First-principles data

An O atom (bonded to 1 In, 1 Ga and 2 Zn; 2.73 Å from the defect) at an O vacancy holding one H (charge +1; as H on metal; the missing O was bonded to 1 In, 2 Ga and 1 Zn; nearest metals Ga at 1.9 Å, Ga at 2.2 Å, In at 2.3 Å, Zn at 2.5 Å and Ga at 3.0 Å) in a-InGaZnO4 (low density, 4.75 g/cc) was studied in HSE06 on r2SCAN geometries (remark: such values missed their lab check; a learned potential made the glass), where its ¹⁷O QCC (C_Q) equals -2.10 MHz.